First-principles data

[r2SCAN with HSE06 band edges] rhombohedral Pb₂ZrTiO₆ (R3m, No. 160), Ag replacing Pb, Wyckoff 3a site with 9 O neighbours, mean distance 2.77 Å, chemical potentials set to the elemental phases (remark: not checked against measurements): E_form (E_F at midgap) = 1.99 eV, most stable charge state with the Fermi level at midgap = -1 e
[LAK on r2SCAN geometries] In₂O₃ in the amorphous state, O atom (bonded to 4 In; 3.99 Å from the defect) at interstitial H (charge -1; as a hydroxyl; nearest metals In at 2.6 Å, In at 2.7 Å, In at 2.9 Å, In at 3.2 Å and In at 3.2 Å) (remark: such values missed their lab check; a learned potential made the glass; metals trap two of the electrons, and in HSE06 such forms are almost never as stable as charge +1; includes a lasting rearrangement of the glass): ¹⁷O quadrupolar coupling constant C_Q = 3.04 MHz
[LDA] a bilayer of MoSiGeN4 (N-Si-N-Mo-N-Ge-N from the bottom) on MoSiGeN4 (N-Ge-N-Mo-N-Si-N from the bottom) sliding from AbBcBbA BcCaCcB to AbBcBbA CaAbAaC stacking, sites lettered from the bottom, anions in capitals (remark: not checked against measurements): a (constrained to the monolayer lattice constant a_ML) = 2.927 angstrom, change in the electrostatic potential step (top vacuum minus bottom vacuum) = -340.4 mV, 2D switchable OOP polarization (half the absolute change in dipole moment per area) = 1.507 pC/m, sliding barrier ΔE = 11.63 meV per unit cell, E_barrier/A for interlayer sliding = 1.568 meV/Å^2, maximum shear stress along the interlayer sliding path = 466 MPa
[r²SCAN] a-InGaZnO (In:Ga:Zn = 3:1:1), O atom (bonded to 4 In; 3.41 Å from the defect) at an O vacancy holding one H (charge -1; as H on metal; the missing O was bonded to 4 In; nearest metals In at 2.1 Å, In at 2.1 Å, In at 2.5 Å, In at 2.6 Å and In at 2.8 Å) (remark: not checked against measurements; a learned potential made the glass; it may ionize in a larger cell; metals trap two of the electrons, and in HSE06 such forms are almost never as stable as charge +1; without the cell's charged background, about 0.2 eV higher per unit of positive charge; with the core hole its sign may differ): initial-state chemical shift of the O 1s binding energy from its mean in the defect-free film = 0.34 eV, initial-state oxygen 1s core-electron binding energy minus that of the same atom without the defect = 0.06 eV
[ωB97M-V/C-PCM//B3LYP-D4] oxidation in aqueous solution of the Si-Si bond in Si(OH)₂-Si on an edge of a ten-silicon-atom cage capped with H, mimicking a (100) face, by H₂O₂ together with HCl, 3 extra explicit H2O, preassociated etchant at 1 mol/L, multistep oxidation (remark: this method missed its lab check; the change with temperature is unreliable): decadic logarithm of the Eyring–Polanyi rate per bond in s⁻¹ at 80 °C with the pre-formed etchant complex at 1 mol dm⁻³ = -3.0
[LAK on r2SCAN geometries] non-crystalline In-Zn oxide of metal composition In:Zn = 5:1, In atom (bonded to 5 O and 1 H; to 5 O without the defect; 1.88 Å from the defect) at interstitial H (charge -1; as H on metal; nearest metals In at 1.9 Å, In at 1.9 Å, In at 3.1 Å, In at 3.3 Å and Zn at 3.4 Å) (remark: such values missed their lab check, which had only other elements; a learned potential made the glass; usually not the lowest form at this charge): nuclear quadrupole interaction constant C_Q(¹¹⁵In) = -196 MHz
[DD-RSH-CAM] cubic MgZn₃Se₄ (P4̄3m, No. 215), Fe replacing Zn, ordered alloy (remark: less sure for a partly filled d or f shell; this method missed its lab check): (0/+1) donor level above the valence band = 0.75 eV, (0/+1) donor level below the conduction band = 2.62 eV
[G0W0@ωB97X-D3(BJ)//ωB97X-D3(BJ)] gaseous MgCl(NMe2), name: chloro(dimethylamido)magnesium (remark: not checked against measurements): binding energy of occupied level 8, counted from the highest, with levels of like energy grouped = 15.3 eV, binding energy of occupied level 9, counted from the highest, with levels of like energy grouped = 15.8 eV, binding energy of occupied level 10, counted from the highest, with levels of like energy grouped = 19.9 eV, binding energy of occupied level 11, counted from the highest, with levels of like energy grouped = 22.7 eV, binding energy of occupied level 12, counted from the highest, with levels of like energy grouped = 24.0 eV, binding energy of occupied level 13, counted from the highest, with levels of like energy grouped = 26.9 eV
[r2SCAN ΔSCF on r2SCAN+rVV10 geometries] bare β-Si₃N₄ (0001) surface, C atom (bonded to 3 H and C; 1.9 Å above the adsorbate-free surface's top heavy atom) of intact adsorbed Si(OEt)4, surface coverage 0.67 nm⁻² (remark: not checked against measurements; the surface is metastable, as it has a lower form; partly dissociated, with a bond stretched by over 18%): ΔE_B(C 1s) versus C bonded to 3 H and C in Si(OEt)4 vapour = 0.58 eV, initial-state part of the C 1s shift (relative to C bonded to 3 H and C in gaseous Si(OEt)4) = 2.26 eV, final-state (screening) part of the C 1s shift (relative to C bonded to 3 H and C in gaseous Si(OEt)4) = -1.68 eV
[optB88-vdW on rev-vdW-DF2 geometries] bare Ir(111) surface, ordered monolayer of the phosphonic acid C11H23O3P (R-PO(OH)2 → RPO3H* + ½ H2, R = undec-10-enyl), packing density 3.93 molecules/nm², 1 per supercell (remark: not checked against measurements; noisy by about 0.05 eV): work function of the unfunctionalized surface = 5.77 eV
[LAK on r2SCAN geometries] non-crystalline In-Ga oxide of metal composition In:Ga = 1:2, O atom (bonded to 3 Ga; to 1 In and 2 Ga without the defect; 2.36 Å from the defect) at an O vacancy (charge +2; the missing O was bonded to 1 In and 2 Ga; nearest metals Ga at 2.1 Å, Ga at 2.4 Å, Ga at 2.8 Å, In at 3.2 Å and Ga at 3.4 Å) (remark: such values missed their lab check; a learned potential made the glass; includes a lasting rearrangement of the glass): ¹⁷O quadrupolar coupling constant C_Q = 6.10 MHz
[optB88-vdW//rev-vdW-DF2] the reaction Ni(EtCp)2* → Ni(EtCp)* + (EtCp)* on Al/Ni-terminated NiAl(110) precovered with 12.2 Al per nm², 1.64 nm² cell (remark: the same calculation in rev-vdW-DF2 missed its lab check on clean surfaces' barriers; DFT didn't follow the whole path): E_TS − E_IS, with the adsorbed reactant as initial state = 0.84 eV, transition-state energy relative to the gas-phase reactant = -0.86 eV